Compound; Space group; Functional; Volume [Å³/atom]
LiTiON; Imma; r²SCAN; 9
Zr3FeOs5; R-3m; PBE; 17
CeOs2B2C; I4/mmm; r²SCAN; 13
Sr2NiTaO6; R-3; r²SCAN; 12
MoIBr2; Cmcm; HSE06; 40
Na4CoH6; Im-3m; r²SCAN; 13
CuNiF4; P2_1/c; r²SCAN; 10
TlCu2GaSe4; I-4; r²SCAN; 24